TiSi$_4$C$_5$ (R3m, rhombohedral), pressure: 2 GPa by DFT (LDA) => electron effective mass 1.08 electron masses
GaSBr (Pmmn) by DFT (r2SCAN) (remark: doubtful) => electron effective mass 0.64 electron masses
Al$_3$As$_2$Sb (I$\bar{4}$m2, tetragonal) by r2SCAN+D3(BJ) (remark: doubtful) => electron effective mass 0.34 electron masses
MgTiO3 (C2/m), +2% biaxial strain in the (001) plane by DFT (PBE) => electron effective mass 4.56 electron masses
TaNbV$_2$O$_{10}$ (Pm, monoclinic), +2% uniaxial deformation along [010], cell otherwise fixed by revPBE => electron effective mass 2.39 electron masses
MgHgZn$_6$S$_8$ (P3m1, trigonal) by DFT (LDA) => electron effective mass 0.17 electron masses
ordered InSe$_{0.75}$S$_{0.25}$ (P3m1, trigonal) by PBE+D3(BJ) => electron effective mass 0.08 electron masses
ScTaO$_4$ (Cmmm, orthorhombic) by DFT (PBEsol) (remark: doubtful) => electron effective mass 0.82 electron masses